First-principles data

LaBiAl<sub>2</sub>O<sub>6</sub> (No. 155), +0.75% biaxial strain in the (0001) plane | PBE | strain component in the direction normal to (0001) -0.356 %
TiVO<sub>4</sub> (No. 119), -3% biaxial strain in the (110) plane, other dimensions held | PBE (remark: doubtful) | strain energy per atom 25.48 meV atom⁻¹
CaCo<sub>4</sub>O<sub>8</sub> (No. 166) | PET-OMat-S (machine-learned potential) | cell volume per atom 11.7 Å³ per atom
Co2OS (P-6m2), at 10 GPa | PBE | cell volume per atom 10.0 Å³ per atom
TiMoN<sub>2</sub> (No. 194), +2% biaxial strain in the (0001) plane | PET-OMAD-S (machine-learned potential) | strain energy per atom 14.15 meV atom⁻¹ | average of the two in-plane principal stresses (tension taken as positive) 11.34 GPa
MgS<sub>3</sub> (No. 113) | PET-OMat-S (machine-learned potential) (remark: doubtful: it relaxed to a cell whose proportions differ from the given one's by over 8%) | cell volume per atom 26.0 Å³ per atom
LaMnPS (No. 129), at 12 GPa | LDA | DOS within ~0.2 eV of E<sub>F</sub> 0.636 states/eV per atom | electron spin polarization in an energy window around E<sub>F</sub> -3.84 % | largest atomic spin magnetic moment 1.357 μB
In<sub>6</sub>Se<sub>5</sub>S, two-dimensional (2D) nanosheet, +2% uniaxial strain along a shortest lattice vector | PBEsol | electron effective mass m* 0.18 mₑ
Na2MoO4 (Fd-3m), +1.5% biaxial strain in the (111) plane | PBEsol | calculated minimum direct band gap 4.301 eV [experimental value: unstrained Na2MoO4 (Fd-3m): optical gap 4.57 eV (absorption edge from [F(R)hv]^2 plot, UV-Vis diffuse reflectance)]
Ti<sub>3</sub>MoSe<sub>4</sub>Te<sub>4</sub> (No. 156) | rev-vdW-DF2 | formation energy per atom -0.71 eV/atom
TaPt<sub>4</sub>S<sub>10</sub> (No. 12), -2% biaxial strain in the (100) plane | PBE+D3(BJ) (remark: doubtful) | DOS within ~0.4 eV of E<sub>F</sub> 0.260 states/eV per atom
Cd2SeTe (P3m1), +1.5% biaxial strain in the (0001) plane | PBE | strain energy per atom 3.203 meV atom⁻¹ | average of the two in-plane principal stresses (tension taken as positive) 1.020 GPa
1T-PdTe<sub>2</sub>, +1% uniaxial strain along [1-100] | MACE-MPA-0 (machine-learned potential) (remark: without LO-TO splitting) | ω<sub>max</sub>(Γ) 153 cm^-1
RuCu (No. 166) | PET-OMAD-S (machine-learned potential) | polycrystalline shear modulus in the Voigt-Reuss-Hill approximation 81.16 GPa | Young's modulus (Voigt–Reuss–Hill average) 217.3 GPa | energy difference ΔE with respect to the Cmmm phase -92.96 meV atom⁻¹ | polycrystalline Poisson's ratio ν (Hill average) 0.339 | longitudinal wave speed c<sub>L</sub> in a polycrystal 5.543 km/s | transverse acoustic velocity v<sub>T</sub> in polycrystalline form 2.737 km/s
WReS4 (Cm), +3% biaxial strain in the (100) plane, other dimensions held | r2SCAN+D3(BJ) (remark: doubtful: the average over energy may be far from the value at the Fermi level itself, and can even change the other way) | DOS within ~0.2 eV of E<sub>F</sub> 0.426 states/eV per atom
KLaTi2O6 (I-42m) | r²SCAN | crystal density 5.157 g/cc | average nearest-neighbor distance ⟨d<sub>NN</sub>⟩ 2.091 Å | unit-cell parameter a 5.499 Å | lattice parameter c 7.876 Å | mean Ti-site bond distance (CN = 6) 1.965 Å